DFT results

scheelite-type BaWO4 in I41/a, Lu substituting for Ba, 1 in 4 | DFT-PBEsol | largest spin moment on one atom 0.190 μB
strontium chromium niobium oxide Sr₂CrNbO₆ in Fm3̄m | MACE-MPA-0 (machine-learned potential) (remark: not the ground state) | bulk modulus 161 GPa
Na2TiO3, (001) film, about 8 Å thick | optB86b-vdW | ionization energy 5.15 eV
lanthanum scandium oxide LaSc₂O₄ in I4₁/amd, Lu substituting for Sc (LuSc), site fraction 1/8 | hybrid DFT (HSE06) (remark: doubtful: the cells may differ in a second way, such as a distortion that only some of them made, so their differences needn't come from the stated change) | substitution energy -0.09 eV
In₈P₄As₃Sb in P3m1, neutral In on the As site (InAs) (site 1 of 3), 48-atom supercell, referenced to the pure elements | OFR2 (remark: doubtful: it includes the strain energy of another functional's geometry) | formation energy 2.05 eV
Na₂ZrGe₂SO₆ in P1, two solute atoms near each other | MACE-MPA-0 (machine-learned potential) | interaction energy of the pair (negative for attraction) 0.260 eV
Zr-Co-Ni compound Zr₂CoNi in P2₁/m | EAM (force field) (remark: doubtful: it relaxed to a cell whose proportions differ from the given one's by over 8%; without LO-TO splitting) | highest zone-center phonon 277 cm⁻¹
AgVF6 in C2/m, neutral H interstitial, 32-atom cell | DFT (r2SCAN) | net spin moment of the cell 1 μB | largest spin moment on one atom 0.700 μB
barium strontium sulfide BaSr₃S₄ in P4/mmm, (110) surface, thickness t = 12.2 Å | PET-MAD-S 1.6+D3(BJ) (machine-learned potential) | surface energy 0.52 J/m²
palladium tin telluride Pd₆SnTe₂ in P6̄2m | DFT (r2SCAN) (remark: doubtful: it includes the strain energy of another functional's geometry) | formation energy -0.31 eV per atom
La-Pd-Ni-Sn compound La₃Pd₂NiSn₃ in P31m | N12 | density of states within about 0.4 eV of the Fermi level 0.478 states/eV per atom
Zr₈SnSi₃Ge₄ in Cm | PET-OMat-S (machine-learned potential) | shear modulus (Hill average) 65.51 GPa | Young's modulus (Hill average) 166.6 GPa | highest zone-centre vibration of the computed cell 340.2 cm⁻¹ | energy of mixing from Zr2SiGe and Zr2SnGe in the Pmc21 structure 8.894 meV/atom | Poisson's ratio (Hill average) 0.271 | longitudinal speed of sound in a polycrystal 5.598 km/s